Computed values

We ran r2SCAN on Si: silicon with 3 Cu added and 1 Si removed, in charge state +1, structure a61171 and found that its energy from the start is -1.26 eV.